Compound  Symmetry  Method  Unscreened plasma energy of free electrons [eV]  Least unscreened plasma energy over polarisations [eV]  Lowest plasmon [eV]  Sunlight absorbed by an opaque piece [%]  Daylight through a 10 nm film [%]  Width of hyperbolic range [eV]
VMo5Al2  #115  DFT (r2SCAN)  3.20  3.10  21.77  38  14  0.00